- InRu4Y5 in P4/mmm, No. 123: DFT (r2SCAN) V/N 21.0 Å3/atom